First-principles data

HSE06 (partly with r2SCAN force constants) + T-matrix predicts that Se on C's site in 3C-SiC (F-43m) (charge +2) (remark: not checked against measurements; the defect's scattering is probably a little low; a charged defect's resonance can depend on the cell's size) has a lowest-lying phonon scattering resonance frequency, phase-shift derived, sharp or broad of 5.4 THz.
DFT (r2SCAN) gives a Ga atom (bonded to 5 O; 2.96 Å from the defect) at an O vacancy (charge +2; the missing O was bonded to 3 Ga and 1 Zn; nearest metals Ga at 1.9 Å, Ga at 2.3 Å, Zn at 2.5 Å, Ga at 2.8 Å and Ga at 3.0 Å) in amorphous Ga-Zn oxide (Ga:Zn = 5:1) (remark: such values missed their lab check; a learned potential made the glass; includes a lasting rearrangement of the glass) a NQCC C_Q for Ga-71 of -14.1 MHz and a quadrupolar asymmetry of 0.85.
DD-PBE0 on HSE06 geometries predicts that C on O's site next to Si on Zr's site in monoclinic ZrO2 (P21/c) (charge +3, spin 1/2, on the O site with 3 Zr at a mean 2.09 Å, about C1 symmetry, nucleus: C with 2 O at 1.33 to 1.37 Å, 1 Si at 1.85 Å and 1 Zr at 2.73 Å, part of the defect and with the most spin) has a ¹³C isotropic hyperfine parameter a_iso of 104 MHz, an anisotropic ¹³C HFC A_aniso (A∥ = A_iso + 2A_aniso) of 52.1 MHz and an atomic spin population (Voronoi partitioning) of 0.539 electrons.
r2SCAN on r2SCAN+rVV10 geometries predicts that a Hf atom (bonded to 4 Cl, and to 5 Cu of the surface) of intact adsorbed HfCl4 on pristine Cu(100) (coverage 0.99 per nm²) has a ground-state Bader charge of Hf of 2.08 e, a net Bader charge of the core-ionized hafnium atom, core-hole charge included of 1.74 e and an increase in the adsorbate's Bader electron population with the core hole (an overestimate of the charge transfer) of 1.15.
HSE06 on r2SCAN geometries gives an O atom (bonded to 3 In and 1 Ga; 3.59 Å from the defect) at an O vacancy with one H 4.4 Å away (charge +1; as H on metal; the missing O was bonded to 1 In and 2 Ga; the metals nearest to the vacant site are Ga at 2.1 Å, Ga at 2.5 Å, In at 2.7 Å, In at 3.1 Å and Ga at 3.2 Å) in a-In-Ga-O (cation ratio In:Ga = 2:1) (remark: such values missed their lab check; a learned potential made the glass) a ¹⁷O quadrupolar coupling constant C_Q of -2.09 MHz.
hybrid DFT (HSE06) gives interstitial C near the interface of nitrided SiO2 on the polar faces of 4H-SiC (5.9 Å into the 4H-SiC from interface 1, the Si face, (0001), of 4H-SiC against nitrided SiO2, bonded to 1 C + 2 Si at charge +2, bonded to 1 C + 3 Si at charge -2) (remark: one site in one model) a total spin moment in charge state 0 of 2 Bohr magnetons, a shortest bond length of the C atom, to C, charge state 0 of 1.370 Å, a partial charge of the carbon atom from intrinsic atomic orbitals, charge state 0 of -0.64 e and a largest Hirshfeld atomic magnetic moment, on C, in charge state 0 of 0.56 Bohr magnetons.
ωB97M-V//r2SCAN+rVV10 predicts that the reaction Zr(HCOO)2* + F* + HCOOH(g) → Zr(HCOO)3* + HF(g) at a top Zr atom (originally bonded to 6 F) on β-phase ZrF4(-111) (1.80 nm² cell) (remark: not checked against measurements) has a reaction energy of the ligand's uptake of -0.15 eV.
r2SCAN ΔSCF on r2SCAN+rVV10 geometries gives an O atom (bonded to W, and to Ir of the surface) of intact adsorbed WOCl4 on pristine Ir(111) (coverage 0.98 per nm²) (remark: not checked against measurements; partly dissociated, with a bond stretched by over 18%; at best metastable, as a reacted form is lower) a BE(O 1s) + Φ(adsorbate-free surface) − BE(O 1s, O bonded to W in WOCl4 gas) of -3.06 eV, an O 1s BE shift, initial-state part (adsorbate-free surface WF added, reference: O bonded to W in gas-phase WOCl4) of -0.29 eV and an electronic relaxation part of the work-function-corrected oxygen 1s XPS shift vs. O attached to W in WOCl4 vapour (Φ of the adsorbate-free surface added) of -2.77 eV.
rev-vdW-DF2 predicts that Al(CH3)2Cl* → Al(CH3)Cl* + CH3* on acac-precovered (2.4 nm⁻²) Al/Ni-terminated NiAl(110) (1.64 nm² cell, acac: acetylacetonate) (remark: the saddle has no imaginary mode on a rigid slab) has an Al–C distance in the transition state, breaking bond of 3.15 Å, a net adsorbate charge at the transition state from Bader analysis of -0.39 e and an E_ZPE(TS) − E_ZPE(IS) of -0.02 eV.
rev-vdW-DF2//r2SCAN+rVV10 gives the reaction O-InEt2* + NH3 → O-InEt(NH2)* + C2H6 (co-reactant's ligand exchange; following O-H* + InEt3 → O-InEt2* + C2H6; the grafted In is bonded to one O and one OH of the surface) on OH-terminated α-cristobalite SiO2(101) with 4.9 OH nm⁻² as single silanols (1.63 nm² cell) (remark: r2SCAN+rVV10 missed its lab check on barriers; a lower path may exist) an activation energy E_a measured from the adsorbed state of 1.14 eV, an E(TS) − E(separated reactants) of 0.40 eV and a transition-state energy relative to the adsorbed products of 1.23 eV.
optB88-vdW//rev-vdW-DF2 predicts that H2 adsorbed on Si-terminated Mo3Si(110) precovered with 14.8 Si per nm² (1.35 nm² cell) (remark: the same calculation in rev-vdW-DF2 missed its lab check on clean surfaces; the layer has a lower arrangement that the search missed) has an adsorption energy ΔE_ads (exothermic negative) of -0.09 eV.
optB88-vdW on rev-vdW-DF2 geometries predicts that an ordered monolayer of the sulfonic acid C18H38O3S (R-SO3H → RSO3* + ½ H2, R = octadecyl) on bare Al(111) (3.63 molecules per nm², 1 per cell) (remark: this kind of calculation missed its lab check; such changes were mostly too negative; noisy by about 0.05 eV; a thicker slab binds a little more weakly) has a work function difference (coated minus uncoated) of -0.24 eV.